Q: What does PBE give for FeReS4 (P2/m)?
A: The density of states within about 0.2 eV of the Fermi level is 0.309 states/eV per atom.

Task: estimate the WC result for In3Al (P4/mmm).
Answer: density of states within about 0.2 eV of the Fermi level 0.474 states/eV per atom and mean Fermi velocity 10.34 10⁵ m/s

Task: estimate the LDA result for HfTi2NbSi4 (Pmmm) (+2.4% isotropic strain within the (001) plane).
Answer: density of states within about 0.2 eV of the Fermi level 0.597 states/eV per atom

Q: What does PBE+SOC give for LaAl2Ge2 (P-3m1) (+1.5% isotropic strain within the (0001) plane)?
A: The density of states within about 0.2 eV of the Fermi level is 0.357 states/eV per atom.

Task: estimate the LDA result for Zr2Ni (I4/mcm).
Answer: density of states within about 0.2 eV of the Fermi level 0.971 states/eV per atom

Task: estimate the PBEsol result for Li4NbO4 (I4/m).
Answer: density of states within about 0.2 eV of the Fermi level 0.031 states/eV per atom

Q: What does PBE give for delta-WN (at 8 GPa)?
A: The density of states within about 0.2 eV of the Fermi level is 0.498 states/eV per atom and the mean Fermi velocity is 7.259 10⁵ m/s.

Q: What does PBE give for FeNi4 (C2/m) (-0.8% [100] uniaxial strain)?
A: The density of states within about 0.2 eV of the Fermi level is 1.257 states/eV per atom, the spin polarisation near the Fermi level is -73.62 %, the largest spin moment on one atom is 2.699 μB, the energy relative to the unstrained cell is 0.712 meV/atom and the uniaxial stress, positive in tension is -2.391 GPa.

Q: What does r2SCAN+rVV10 give for ZrPdSe4 (P2/m) (-1.2% [001] uniaxial strain)?
A: The density of states within about 0.2 eV of the Fermi level is 0.238 states/eV per atom.

Q: What does PBE give for Pd (Fm-3m)?
A: The density of states within about 0.2 eV of the Fermi level is 2.231 states/eV per atom, the mean Fermi velocity is 2.781 10⁵ m/s, the shear modulus (Hill average) is 43.61 GPa, the Young's modulus (Hill average) is 120.4 GPa, the energy relative to the hcp structure is -36.37 meV/atom and the Poisson's ratio (Hill average) is 0.381.
In the lab, Pd (Fm-3m) shows a shear modulus of 43.44 GPa (fcc (A1)), a Young's modulus of 112 GPa (fcc, 298 K) and a Poisson's ratio of 0.38 (polycrystalline average).

Q: What does PBE give for FeCo4 (I4/mmm) (-2% uniaxial strain along [100])?
A: The density of states within about 0.2 eV of the Fermi level is 0.934 states/eV per atom, the spin polarisation near the Fermi level is -58.01 % and the largest spin moment on one atom is 2.442 μB.

Q: What does PBEsol give for BaCuPbO4 (I4mm) (+2.25% biaxial strain in the (100) plane)?
A: The density of states within about 0.2 eV of the Fermi level is 0.407 states/eV per atom and the energy relative to the unstrained cell is 6.094 meV/atom.